Simulation summary

## MgMn2S4 in P2/m
r2SCAN results
separation of the two highest valence bands in the VBM spin channel: 0.01 eV

## tetragonal MgCo2Al in P4/mmm, No. 123
r2SCAN results
interband contribution to ε_2 at 0.5 eV: 36
interband contribution to ε_2 at 0.75 eV: 30
interband contribution to ε_2 at 1 eV: 32
interband contribution to ε_2 at 1.25 eV: 22
interband contribution to ε_2 at 1.5 eV: 25
interband contribution to ε_2 at 2 eV: 23